Simulation summary

PET-MAD-S 1.6 (machine-learned potential) predicts that neutral V$_{\mathrm{Ge}}$ in ordered Ge$_{0.25}$Si$_{0.75}$ (P3m1, No. 156) (in-plane strain: -1.5% biaxial, plane: (0001), cell size: 36 atoms, μ_Si at the Si-rich limit) has an energy of formation of 3.88 eV.